DFT results

## KNaB10C2 (I4mm, No. 107), gap: G0W0, wavelength: 1550, thickness: 500
r2SCAN with independent particles and G0W0's gap, where absorption reaches 1 per μm results
remark: by direct transitions alone, 1.82 eV above the indirect gap
photon energy at α = 1 × 10⁴ cm⁻¹: 4.06 eV

## PbTiO3 (R3m, No. 160), gap: HSE06, wavelength: 589, thickness: 500
r2SCAN+rVV10 with independent particles and HSE06's gap, where absorption reaches 1 per μm results
remark: by direct transitions alone, 0.34 eV above the indirect gap
photon energy at α = 1 × 10⁴ cm⁻¹: 3.70 eV

## Li2CuVS4 (P-42m, No. 111)
r2SCAN+rVV10 with independent particles and HSE06's gap, where absorption reaches 1 per μm results
remark: by direct transitions alone, 0.53 eV above the indirect gap
photon energy at α = 1 × 10⁴ cm⁻¹: 2.87 eV

## Si3Cl4F4 (Cc, No. 9)
r2SCAN+rVV10 with independent particles and HSE06's gap, where absorption reaches 1 per μm results
remark: by direct transitions alone, 0.03 eV above the indirect gap
photon energy at α = 1 × 10⁴ cm⁻¹: 2.94 eV

## LiSbTe2 (R-3m), gap: HSE06, wavelength: 589, thickness: 500
r2SCAN+rVV10 with independent particles and HSE06's gap, where absorption reaches 1 per μm results
remark: by direct transitions alone, 0.27 eV above the indirect gap
photon energy at α = 1 × 10⁴ cm⁻¹: 1.39 eV

## Cs2Sn2O3 (I4/mmm, No. 139), gap: G0W0, wavelength: 589, thickness: 500
r2SCAN+rVV10 with independent particles and G0W0's gap, where absorption reaches 1 per μm results
photon energy at α = 1 × 10⁴ cm⁻¹: 3.34 eV

## Li3AuS2 (Ibam)
an independent-particle absorption spectrum (r2SCAN, shifted to HSE06's gap) results
photon energy at α = 1 × 10⁴ cm⁻¹: 3.37 eV
IPA optical dielectric constant: 5.31
Abbe number (ν_d): 13.0
variation of the optical absorption onset with polarisation: 0.48 eV
calculated absorption onset relative to the band gap: 0.57 eV

## BaUO2F4 (I-4, No. 82)
an independent-particle absorption spectrum (r2SCAN, shifted to HSE06's gap) results
photon energy at α = 1 × 10⁴ cm⁻¹: 6.16 eV
IPA optical dielectric constant: 2.32
Abbe number (ν_d): 56.7
variation of the optical absorption onset with polarisation: 0.64 eV
calculated absorption onset relative to the band gap: 1.19 eV